Simulation summary

Task: estimate the r2SCAN ΔSCF on r2SCAN+rVV10 geometries result for a C atom (in a molecule with no bond to the surface; bonded to 3 H and C; one of 3 alike) of intact adsorbed PEt3 on α-cristobalite SiO₂(101) surface with 4.9 single silanol groups per nm² (coverage 0.61 per nm²) (remark: not checked against measurements).
Answer: core-level C 1s binding-energy shift (relative to C bonded to 3 H and C in gaseous PEt3) -0.17 eV, initial-state part of the C 1s shift (relative to C bonded to 3 H and C in gaseous PEt3) 0.52 eV and final-state (screening) part of the C 1s shift (relative to C bonded to 3 H and C in gaseous PEt3) -0.69 eV